- Ge3Si (R3m): hybrid DFT (HSE06) calculated lowest direct band-gap energy E<sub>dir</sub> 1.124 eV
- BaCa<sub>2</sub>As<sub>2</sub> (#164), on the lattice of BaCa2P2: revM11 calculated lowest direct band-gap energy E<sub>dir</sub> 6.824 eV
- ordered In<sub>0.5</sub>Al<sub>0.5</sub>MoO<sub>4</sub> (#164): hybrid DFT (HSE06) calculated lowest direct band-gap energy E<sub>dir</sub> 4.181 eV
- AlAsSiSe (#156): DD-RSH-CAM calculated lowest direct band-gap energy E<sub>dir</sub> 2.654 eV